Simulation summary

red zinc diphosphide, aluminum interstitial | the study of a defect in DD-RSH-CAM (with r²SCAN's lattice and size correction) | min(E_T − E_V, E_C − E_T) for the deepest defect level in DD-RSH-CAM 0.46 eV
zincblende GeSi (F4̄3m, cubic) | the study of doping limits (r²SCAN+rVV10, against HSE06's band edges) | n-type doping limit (E_CBM − E_F) -0.65 eV | p-type dopability limit above the valence band edge -1.50 eV
Ti5Nb3 (Pmm2) | DFT (r2SCAN) | net magnetic moment μ 0.0 μ_B/atom
GeSi₇ (R3m, rhombohedral) | DFT (r2SCAN) (remark: no self-trapped carrier was found) | self-trapping energy E_ST of a hole 0.00 eV